First-principles data

crystal	space group	system	functional	remark	⁷³Ge Fermi contact hyperfine interaction [MHz]	⁷³Ge axial hyperfine parameter b (defined by A∥ = a + 2b) [MHz]
α-quartz GeO2	P3121, trigonal	nearest-neighbor Al_Ge–N_O pair, charge +1, spin 1/2, about C1 symmetry, nucleus: Ge with 3 O at 1.72 to 1.77 Å and 1 N at 1.92 Å, 1.92 Å from the atom with the most spin	r²SCAN on HSE06 geometries	the isotropic part lacks core polarization	11.2	0.70